First-principles data

a free-standing (010) film of 7 cation layers cut from polar orthorhombic (Pca21) HfO2 (polar axis c, bare) was studied in r²SCAN+rVV10 (remark: not checked against measurements), where its effective coordination number in cation layer 7, counted from the surface with the higher vacuum level equals 4.9.
a free-standing (001) film of 8 cation layers cut from monoclinic (P21/c) Hf0.5Zr0.5O2 (Hf and Zr in alternate planes, with 2 × (O replaced by 2 F) on each face per 27 Å² cell) was studied in r²SCAN+rVV10 (remark: not checked against measurements), where its effective coordination number in cation layer 7, counted from the surface with the higher vacuum level equals 6.8 and its effective coordination number in cation layer 8, counted from the surface with the higher vacuum level equals 6.6.